1. Zn4SnSiO8 (I-4), -1.5% biaxial strain in the (110) plane: GGA-PBEsol strain energy per atom 2.964 meV/atom, average in-plane normal stress (+ tensile, − compressive) -2.476 GPa